rev-vdW-DF2 run on a vacancy of Si in free-standing monolayer WSi2N4 (remark: an unsure charge correction; such values missed their lab check) finished: (-1/-2) charge transition level above the VBM = 0.88 eV, (-1/-2) charge transition level below the CBM = 1.20 eV, vacuum-aligned ε(-1/-2) = -4.47 eV
r2SCAN+rVV10 run on fluorine atom replacing selenium in a free-standing 1T-PtSe2 monolayer (remark: such values missed their lab check) finished: (+1/0) charge transition level above the VBM = 0.58 eV, (+1/0) charge transition level below the CBM = 0.99 eV, vacuum-aligned ε(+1/0) = -5.37 eV, (0/-1) charge transition level above the VBM = 1.56 eV, (0/-1) charge transition level below the CBM = 0.02 eV, vacuum-aligned ε(0/-1) = -4.39 eV